r2SCAN+U gives VPO4·H2O (space group C2/c) a principal component of the electric field gradient at the vanadium site of 3.98 ×10²¹ V/m², an asymmetry parameter of the electric field gradient at V of 0.84, a V NQCC (absolute value) of 5.00 MHz, a highest pure quadrupole resonance frequency of vanadium of 0.990 MHz, a principal component of the electric field gradient at the hydrogen site of 2.53 ×10²¹ V/m² and an asymmetry parameter of the electric field gradient at H of 0.07.

r2SCAN+U+rVV10 shifted to the HSE06 gap gives FeK6Cl8 (space group Immm) a direct absorption onset at α = 10 μm⁻¹ of 5.80 eV, a direct absorption coefficient at 589 nm of 0.00 per μm and an ideal solar conversion efficiency of a 0.5 micron thick PV cell without phonon-assisted absorption of 0.0 %.

r2SCAN+rVV10 predicts that PaCe2Cs2S6 (space group C2/m) has a NV (300 K) of 4.7e+20 per cm³, a splitting between the top valence band and the next same-spin band of 0.20 eV and an energy offset to the valence-band maximum of the other spin channel of 2.34 eV.

DFT (r2SCAN) gives Mg3GeN (space group Pm-3m) a principal component of the electric field gradient at the magnesium site of -4.03 ×10²¹ V/m², an asymmetry parameter of the electric field gradient at Mg of 0.00, a Mg NQCC (absolute value) of 19.4 MHz, a highest pure quadrupole resonance frequency of magnesium of 5.82 MHz, a principal component of the electric field gradient at the germanium site of 0.00 ×10²¹ V/m² and a principal component of the electric field gradient at the nitrogen site of 0.00 ×10²¹ V/m².

DFT (r2SCAN) predicts that Pd6ZnSi (space group I4/mmm) has a worst-axis ρ0λ of 12.3 ×10⁻¹⁶ Ω m².

DFT (r2SCAN) gives Zn17Lu2 (space group R-3m) a volume-specific absorption cross-section σ_abs/V of a small sphere in H₂O (400–700 nm) of 8.7 μm²/μm³ and a volume-specific absorption cross-section σ_abs/V of a small sphere in H₂O (700–1350 nm) of 4.1 μm²/μm³.

DFT (r2SCAN) predicts that In3CoY3Si2 (space group P-62m) has a plasma frequency of 2.54 eV, an RMS Fermi velocity of 4.85 ×10⁵ m/s, a product of resistivity and mean free path of 38.5 ×10⁻¹⁶ Ω m², a lowest free-carrier plasma energy of 2.53 eV, a Drude plasma energy (maximum over directions) of 2.56 eV and a ρ × λ (best axis) of 36.4 ×10⁻¹⁶ Ω m².

DFT (r2SCAN) gives Al6Ga12Mg (space group R-3m) a formation energy of 0.07 eV/atom.